Mg₂MnIBr₅ (space group Cm, monoclinic), spin-paired calculation; r2SCAN+rVV10; unit-cell parameter a: 6.603 Å; unit-cell parameter b: 11.38 Å; lattice constant c: 6.331 Å; crystal density: 4.398 g/cm³; mean NN distance: 2.565 Å